hybrid DFT (HSE06) run on HfZr4Zn(101) surface (P4/mmm, no. 123), d_slab = 12.2 Å finished: calculated bandgap energy = 0.0 eV